First-principles data

Task: estimate the r2SCAN result for UCrGa2 [P21/m].
Answer: calculated E$_{g}$ (with SOC) 0.00 eV